With r2SCAN meta-GGA, we obtain for an O atom (bonded to 1 In and 2 Zn; 2.33 Å from the defect) at an O vacancy holding one H (charge -1; as H on metal; the missing O was bonded to 1 In, 1 Ga and 1 Zn; nearest metals Ga at 1.8 Å, Zn at 2.1 Å, In at 2.6 Å, Zn at 2.7 Å and Zn at 3.3 Å) in amorphous form of InGaZnO4 (remark: not checked against measurements; a learned potential made the glass; it may ionize in a larger cell; metals trap two of the electrons, and in HSE06 such forms are almost never as stable as charge +1; includes a lasting rearrangement of the glass; without the cell's charged background, about 0.2 eV higher per unit of positive charge; with the core hole its sign may differ) a ΔEB(O 1s, initial state) with respect to the pristine-film O average of -0.38 eV and an initial-state ΔBE(O 1s) vs. the same atom without the defect of 0.37 eV.